Calculated properties

## HgCd2STe2 (space group P3m1)
Stillinger-Weber (force field) results
bulk modulus B: 47 GPa

## In3AlP2Sb2 (space group R3m)
SevenNet-l3i5+D3(BJ) (machine-learned potential) results
bulk modulus B: 52 GPa

## Ga3As2Sb (space group Pm), on the lattice of Al3As2Sb
PBE results
bulk modulus B: 56 GPa

## K2HfMoO6 (space group P4/mmm)
PET-OMat-S (machine-learned potential) results
bulk modulus B: 146 GPa